Task: estimate the GGA-PBE result for gamma′-Ni₃Al (16 GPa).
Answer: total magnetic moment per atom 0.1 μB per atom
Measurements on Ni3Al (L12, Pm-3m) at ambient pressure find a saturation moment per atom of 0.0575 μB.

Task: estimate the GGA-PBEsol result for PdNi4 (space group R-3m) (spins ferromagnetic).
Answer: total magnetic moment per atom 0.6 μB per atom

Q: What does WC give for CoNiSi₂ (space group Pmm2, no. 25) (-1.5% axial strain in the [001] direction)?
A: The total magnetic moment per atom is 0.1 μB per atom.

Task: estimate the LDA (VWN) result for Eu₂CdZn (space group P4/mmm, no. 123) (2 GPa).
Answer: total magnetic moment per atom 3.5 μB per atom

Q: What does LDA (VWN) give for 1T-VS₂ (space group P-3m1, no. 164) (same cell size and shape as VSe₂) (remark: doubtful)?
A: The total magnetic moment per atom is 0.1 μB per atom.

Q: What does PBEsol0 give for LiFeS₂O₈ (space group C2/m, no. 12) (4 GPa)?
A: The total magnetic moment per atom is 0.4 μB per atom.

Q: What does rSCAN give for rutile VO₂ (space group P4₂/mnm, no. 136)?
A: The total magnetic moment per atom is 0.3 μB per atom.

Q: What does GGA-PBE give for CaLaFe₂O₆ (space group Fm-3m, no. 225)?
A: The total magnetic moment per atom is 0.6 μB per atom.